Computed values

Calculations on the point defect Pr_{Na} in NASICON-type NaHf2(AsO4)3 with HSE06 (remark: 4f levels left out) yield a (2+/0) defect level above the top of the valence band of 3.63 eV, a (2+/0) defect level below the bottom of the conduction band of 2.57 eV, a (0/2-) defect level above the top of the valence band of 4.26 eV and a (0/2-) defect level below the bottom of the conduction band of 1.94 eV.

With r2SCAN+rVV10 with HSE06 band edges, we obtain for the point defect Mg_{La} in La3ZnGaSe7 [P6_3, no. 173] (remark: further charges may be stable) a (0/-) defect level above the top of the valence band of 0.45 eV and a (0/-) defect level below the bottom of the conduction band of 2.00 eV.

With r2SCAN+rVV10 with HSE06 band edges, we obtain for the point defect Vac_{S} in Cd4TeSeS2 [I-42m, no. 121] (remark: further charges may be stable) a (2+/0) defect level above the top of the valence band of 1.00 eV and a (2+/0) defect level below the bottom of the conduction band of 0.59 eV.

Calculations on the point defect N_{O} in Na3Ag3W2O6F6 [R-3, no. 148] with r2SCAN with HSE06 band edges yield a (0/-) defect level above the top of the valence band of 1.50 eV and a (0/-) defect level below the bottom of the conduction band of 2.52 eV.

Calculations on the point defect Vac_{Sr} in Sr3GeO5 [P4/ncc, no. 130] (8f site at (0.06, 0.94, 0.25)) with r2SCAN with HSE06 band edges yield a (0/-) defect level above the top of the valence band of 0.13 eV, a (0/-) defect level below the bottom of the conduction band of 4.50 eV, a (-/2-) defect level above the top of the valence band of 1.31 eV and a (-/2-) defect level below the bottom of the conduction band of 3.31 eV.

Calculations on the point defect Sb_{Sn} in alpha-tin selenide with HSE06 (remark: further charges may be stable) yield a (+/0) defect level above the top of the valence band of 1.04 eV and a (+/0) defect level below the bottom of the conduction band of 0.00 eV.

Calculations on O vacancy in BaGa(BO3)F2 [P63/m] with HSE06 (remark: further charges may be stable) yield a (2+/0) defect level above the top of the valence band of 3.37 eV and a (2+/0) defect level below the bottom of the conduction band of 3.85 eV.

With DD-RSH-CAM, we obtain for the point defect Vac_{S} in Ag3TaS4 [P-43m, no. 215] a (+/0) defect level above the top of the valence band of 0.14 eV, a (+/0) defect level below the bottom of the conduction band of 3.58 eV, a (0/-) defect level above the top of the valence band of 3.32 eV and a (0/-) defect level below the bottom of the conduction band of 0.40 eV.

With r2SCAN with HSE06 band edges, we obtain for Ni on Sn's site in BaSnF6 [R-3] a (+/0) defect level above the top of the valence band of 1.19 eV, a (+/0) defect level below the bottom of the conduction band of 6.66 eV, a (0/-) defect level above the top of the valence band of 4.04 eV, a (0/-) defect level below the bottom of the conduction band of 3.81 eV, a (-/2-) defect level above the top of the valence band of 4.92 eV and a (-/2-) defect level below the bottom of the conduction band of 2.92 eV.

Calculations on the point defect S_{i} in CdZn4S5 [P3m1, no. 156] with r2SCAN with HSE06 band edges (remark: further charges may be stable) yield a (0/2-) defect level above the top of the valence band of 2.33 eV and a (0/2-) defect level below the bottom of the conduction band of 0.23 eV.

Calculations on Hf_{Al}–Vac_{N} in wurtzite aluminum nitride [P6_3mc, no. 186] with r2SCAN yield a (3+/2+) defect level above the top of the valence band of -0.04 eV, a (2+/+) defect level above the top of the valence band of 2.24 eV, a (+/0) defect level above the top of the valence band of 2.74 eV, a (0/-) defect level above the top of the valence band of 3.75 eV and a (-/2-) defect level above the top of the valence band of 4.36 eV.

With HSE06, we obtain for F_{O}–Sc_{Hf} in polar orthorhombic hafnium oxide [Pca2_1, no. 29] a (+/0) defect level above the top of the valence band of 0.49 eV, a (+/0) defect level below the bottom of the conduction band of 5.60 eV, a (0/2-) defect level above the top of the valence band of 5.64 eV and a (0/2-) defect level below the bottom of the conduction band of 0.44 eV.